{"formula": "a single Al adatom on Al(110)", "xc": "transition-state theory on RPBE with r2SCAN+rVV10's prefactor", "remark": "the same calculation in r2SCAN+rVV10 missed its lab check on barriers", "single-path hopping rate in the most favourable direction at 25 °C [s⁻¹]": 2000, "single-path hopping rate in the most favourable direction at 100 °C [s⁻¹]": 150000, "single-path hopping rate in the most favourable direction at 250 °C [s⁻¹]": 2.1e+07, "single-path hopping rate in the most favourable direction at 400 °C [s⁻¹]": 3.3e+08}
{"formula": "α-Al2O3", "sg": "R-3c", "case": "interstitial Cu, in its lowest form at each charge", "xc": "r2SCAN meta-GGA", "remark": "the supercell may bias an open shell's anisotropy; not checked against measurements", "algebraically smallest eigenvalue of Pij, the elastic dipole tensor, in the +3 charge state with EF at the valence-band edge (positive if the crystal expands) [eV]": 9.0, "second-largest principal value of the elastic dipole tensor Pij at q = +3 with the Fermi level at the valence band edge (positive sign for expansion) [eV]": 9.0, "largest principal elastic dipole component, q = +3, Fermi level referenced to and set at the VBM (positive sign for lattice dilation) [eV]": 49.2}
{"formula": "the aqueous cleavage of the Ti-O bond of Ti(OH)3-OSi(OH)3 (a cluster model of a silicate of Ti) by H3PO4", "case": "3 further explicit waters, etchant at 1 mol/L, a path on which the metal first binds the new group", "xc": "r2SCAN-D4/SMD//B3LYP-D4", "remark": "this method missed its lab check; includes the metal's uptake of water; the metal may hold too few waters; forms with a further bridge, which can be much lower, were left out", "ΔG of the reactant complex vs. separated reactants (25 °C) [kJ/mol]": -14.2, "G_rel of the 1st TS (forming Ti–O bond, 25 °C, zero at separated reactants) [kJ/mol]": -10.6, "relative free energy ΔG of IM1 at 25 °C (bond still intact, new ligand other than water at the metal centre, separated reactants taken as zero) [kJ/mol]": -32.7, "TS2 free energy referenced to the free reactants (H-transfer step, T = 25 °C) [kJ/mol]": -0.2, "Gibbs free energy of the second intermediate (bond intact, new non-water ligand on the metal) relative to the separated reactants at 25 °C [kJ/mol]": -5.9, "Gibbs free energy of TS3 (Ti-O bond cleavage) relative to the separated reactants at 25 °C [kJ/mol]": 1.7}
{"formula": "GaN", "sg": "P63mc", "case": "slip by 1/3[1-100] on (0001), in the glide set, with 10×10²⁰ free holes per cm³", "xc": "r2SCAN meta-GGA", "magnitude of the slip vector [Å]": 1.838}
{"formula": "partially Cl-substituted Si(100)-(2×1):H (one H per dimer atom, 6.8 H nm⁻² exchanged for Cl)", "case": "1.18 nm² cell", "xc": "HSE06//r2SCAN+rVV10", "remark": "r2SCAN+rVV10 missed its lab check on level shifts", "Ev of the slab relative to E_vac [eV]": -6.52, "lowest unoccupied state of the slab, referenced to the vacuum level [eV]": -4.80}
{"formula": "gas-phase dissociative ionization e⁻ + Si(tBu)F2 → Si(tBu)F + F⁺ + 2 e⁻", "xc": "CCSD(T)//ωB97X-D3(BJ)", "remark": "not checked against measurements", "0 K thermochemical threshold energy [eV]": 22.55}
{"formula": "MoOCl* → MoO* + Cl* on Mo(111)", "xc": "r2SCAN+rVV10//rev-vdW-DF2", "remark": "the same calculation in rev-vdW-DF2 missed its lab check", "activation energy from the adsorbed reactant [eV]": 0.37}
{"formula": "NEt3 adsorbed on α-cristobalite SiO2(101) with 2.4 OSiMe3 and 2.4 OH per nm²", "case": "coverage 0.61 per nm², intact", "xc": "ωB97M-V//r2SCAN+rVV10", "remark": "not checked against measurements; distant slab atoms move, so it may depend on the cell's size; one of several forms of this termination", "adsorbate binding energy Eb (more negative = stronger binding) [eV]": -0.71}
{"formula": "tetragonal (P42/nmc) Hf0.5Zr0.5O2 co-doped with Y on 6.25% and Gd on 6.25% of the cation sites, with compensating vacancies on 3.12% of the O sites", "case": "stress-free, one quasi-random Hf14Zr14Y2Gd2O62 cell", "xc": "HSE06 on r2SCAN+rVV10 geometries", "remark": "not checked against measurements; the tetragonal cell is distorted, and is tetragonal only on average; nearer to cubic than to tetragonal; 4f levels left out", "computed E_gap (counting any defect levels) [eV]": 5.60}
{"formula": "gas-phase reaction AlH2(hfac) → Al(hfac) + H2", "case": "hfac: hexafluoroacetylacetonate", "xc": "PBE0-D3(BJ)//ωB97M-V", "remark": "the same calculation in ωB97M-V missed its lab check on main-group barriers", "activation enthalpy at 298 K (one step) [kJ/mol]": 304.6}
{"formula": "CF3COOH on amorphous Si2N2O with 1.7 NH2/nm², 3.4 OH/nm² and 3.4 NH/nm²", "case": "coverage 0.85 per nm², reacted: 1 of its O on 1 Si, 1 of its C on 1 N, inserted into a surface bond, and in the surface 1 Si-N bond opened", "xc": "HSE06-D3//r2SCAN+rVV10", "remark": "not checked against measurements; one small patch, and a learned potential made the glass; the surface is metastable, as it has a lower form; other products may be lower", "reactive adsorption energy relative to the gas-phase molecule (negative = exothermic) [eV]": -1.23}
{"formula": "a-InGaZnO4 obtained at a quenching rate of 3 K ps⁻¹", "case": "O atom (bonded to 2 In and 2 Zn at 2.03 to 2.21 Å), defect-free, quenched sample 5", "xc": "r2SCAN meta-GGA", "remark": "such values missed their lab check; a learned potential made the glass", "¹⁷O QCC (C_Q) [MHz]": 3.20, "EFG asymmetry parameter η": 0.40}
{"formula": "gaseous LaO", "case": "name: lanthanum monoxide", "xc": "B2GP-PLYP-D3(BJ)//ωB97X-D3(BJ)", "remark": "not checked against measurements; the ion may have a lower form", "adiabatic electron affinity (EA_a) [eV]": 0.94, "E(neutral) − E(anion) at the anion's equilibrium geometry [eV]": 1.00}
{"formula": "a free-standing (110) film of 4 cation layers cut from tetragonal (P42/nmc) HfO2", "case": "indexed on a 3.6 × 3.6 × 5.2 Å cell, in-plane lattice relaxed, with areas as cut, bare, held to its symmetry", "xc": "r2SCAN+rVV10", "remark": "not checked against measurements; keeps its phase only while its symmetry is held", "average surface M–O_2c bond length [Å]": 2.02, "average Bader charge of surface O_2c [e]": -1.27, "average surface M–O_4c bond length [Å]": 2.22, "average Bader charge of surface O_4c [e]": -1.32}
{"formula": "free pair of neutral selenium and lutetium atoms", "case": "lowest electronic state found, head-on collision, by centre-of-mass energy", "xc": "scalar-relativistic Hartree-Fock", "remark": "not checked against measurements", "distance of closest approach at 1 eV [Å]": 1.931, "distance of closest approach at 3 eV [Å]": 1.856, "distance of closest approach at 10 eV [Å]": 1.687, "distance of closest approach at 30 eV [Å]": 1.448, "distance of closest approach at 100 eV [Å]": 1.151, "distance of closest approach at 300 eV [Å]": 0.903}
{"formula": "gaseous BaO⁺", "case": "doublet, cation of: barium monoxide", "xc": "ωB97X-D3(BJ)", "Ba partial atomic charge (Hirshfeld) [e]": 1.38, "O partial atomic charge (Hirshfeld) [e]": -0.38, "Hirshfeld ρs(Ba)": 0.14, "Hirshfeld ρs(O)": 0.86}